DFT results

In_Hf defect near the interface between amorphous HfO2 and the amorphous In2O3 beneath it, 5.4 Å deep in the a-HfO2 layer measured from interface 1, bonded to 7 O / TASK (remark: one site in one model; a metastable level in HSE06; includes a wider rearrangement of the stack; involves a charge at which the stack's own anions bond to each other; the same calculation in HSE06 missed its lab check) / +1/0 trap level above the valence band edge of amorphous In2O3 0.76 eV